Computed values

Crystal	Space group	System	Method	Remark	Result
Ti2Al5	I4/mmm	neutral Al-on-Ti antisite, 35-atom cell	PBEsol	-	DOS within ~0.4 eV of EF 0.650 states/eV per atom
Fe7Ir	I4/mmm	neutral vacant Ir site, 32-atom cell	LDA	-	DOS within ~0.4 eV of EF 1.079 states/eV per atom; spin polarisation of the electronic states near the Fermi level 6.29 %; net spin magnetization integrated over the cell 68.97 μB; largest atomic spin magnetic moment 2.510 μB
Co3CuAl4	P4/mmm	Ge substituting for Al (13-fold site), 1 in 16	HSE06	doubtful: the cells may be in different spin or electronic states, so their differences needn't come from the stated change	DOS within ~0.4 eV of EF 0.253 states/eV per atom; net spin magnetization integrated over the cell 8.625 μB
L12 TiRh3	-	Re-for-Ti substitution, 25% Re	r²SCAN	-	DOS within ~0.4 eV of EF 0.635 states/eV per atom
Hf2TiGe2	P4/mbm	neutral Hf vacancy, 30-atom cell	PBEsol	-	DOS within ~0.4 eV of EF 0.793 states/eV per atom
Hf2Nb2Ti3C7	R-3m	B-for-C substitution (next to 3 Hf and 3 Nb), 14.3% B	HSE12s	-	DOS within ~0.4 eV of EF 0.179 states/eV per atom
Sc4IrAg3	R-3m	neutral vacant Ag site (next to 3 Ag, 3 Ir and 8 Sc), 32-atom cell	r²SCAN	-	DOS within ~0.4 eV of EF 0.711 states/eV per atom
Fe5Ni6Si	C2/m	neutral Ni vacancy (next to 6 Fe, 4 Ni and 2 Si), 24-atom cell	PBEsol	-	DOS within ~0.4 eV of EF 0.874 states/eV per atom; spin polarisation of the electronic states near the Fermi level -33.72 %; net spin magnetization integrated over the cell 30.07 μB; largest atomic spin magnetic moment 2.545 μB
VNi3Se4	P-43m	neutral Ni-on-V antisite, 32-atom cell	r²SCAN	-	DOS within ~0.4 eV of EF 0.840 states/eV per atom
Pt5Se8Te2	P-3m1	neutral Se-on-Pt antisite defect (site 1 of 3), 45-atom cell	HSEsol	-	DOS within ~0.4 eV of EF 0.199 states/eV per atom
ZrCr6P4	P-6m2	-	r²SCAN	-	DOS within ~0.4 eV of EF 0.981 states/eV per atom
MgGa	Cmcm	-	vdW-DF-cx	-	DOS within ~0.4 eV of EF 0.295 states/eV per atom
Nb2PtGa3	P63/mmc	neutral vacant Pt site, 36-atom cell	AM05	-	DOS within ~0.4 eV of EF 0.421 states/eV per atom
Pt7Cu	Fm-3m	Bi-for-Cu substitution, 1 in 4	PBEsol	-	DOS within ~0.4 eV of EF 1.102 states/eV per atom
Mn2ZnGa	P4/mmm	In-for-Ga substitution, 1 in 8	PBEsol	-	DOS within ~0.4 eV of EF 0.582 states/eV per atom; spin polarisation of the electronic states near the Fermi level -29.89 %; net spin magnetization integrated over the cell 41.93 μB; largest atomic spin magnetic moment 2.675 μB
Ge15C	P1	neutral vacant Ge site (site 3 of 15), 32-atom cell	r²SCAN	-	DOS within ~0.4 eV of EF 0.169 states/eV per atom
Ge2Si5C5	P3m1	-	rMS-RPBEl	-	DOS within ~0.4 eV of EF 0.102 states/eV per atom
Hf4FePt	P4/mcc	neutral interstitial O, 24-atom cell	r²SCAN	-	DOS within ~0.4 eV of EF 0.872 states/eV per atom
Hf2Ni3CuAl2	P3m1	neutral Ni interstitial, 32-atom cell	r²SCAN	-	DOS within ~0.4 eV of EF 0.505 states/eV per atom
Zr2V3Ir	R-3m	-	HSE06	-	DOS within ~0.4 eV of EF 0.438 states/eV per atom
TiPt	P4/mmm	-	r²SCAN	-	DOS within ~0.4 eV of EF 0.946 states/eV per atom
CeNiGa	P-62m	-	r²SCAN	-	DOS within ~0.4 eV of EF 1.671 states/eV per atom
Y6Si2PTe3	C2/m	neutral vacant Te site (site 2 of 2), 36-atom cell	r²SCAN	-	DOS within ~0.4 eV of EF 0.299 states/eV per atom
YSc2Rh3	P4/mmm	-	PBEsol	-	DOS within ~0.4 eV of EF 0.449 states/eV per atom
La2Nb2O5S2	I4/mmm	N-for-O substitution (4-fold site), 10% N	r²SCAN	-	DOS within ~0.4 eV of EF 0.311 states/eV per atom
MoCoP	Pnma	-	HISS	-	DOS within ~0.4 eV of EF 0.267 states/eV per atom
Rh2AgZn3	Cmmm	neutral Ag-on-Zn antisite (14-fold site), 24-atom cell	vdW-DF3-opt1	-	DOS within ~0.4 eV of EF 0.259 states/eV per atom
TaW3Se6Te2	Pmm2	-	r²SCAN	-	DOS within ~0.4 eV of EF 0.231 states/eV per atom
Y3Fe4Ga4	I-42m	-	HSE06	doubtful: the run may have ended in a false, metastable or unconverged electronic or spin state	DOS within ~0.4 eV of EF 0.464 states/eV per atom; spin polarisation of the electronic states near the Fermi level -31.10 %; largest atomic spin magnetic moment 2.997 μB
MgCoGe	P4/nmm	Ir substituting for Co, 1 in 8	MS-PBEl	-	DOS within ~0.4 eV of EF 0.451 states/eV per atom
CaTaAs2	R-3m	Sr substituting for Ca, 1 in 7	HSE06	-	DOS within ~0.4 eV of EF 0.334 states/eV per atom
TiHf2NbO8	P1	neutral vacant O site (site 3 of 4), 36-atom cell	HSE06	-	DOS within ~0.4 eV of EF 0.057 states/eV per atom; spin polarisation of the electronic states near the Fermi level 69.92 %; net spin magnetization integrated over the cell 3 μB; largest atomic spin magnetic moment 0.692 μB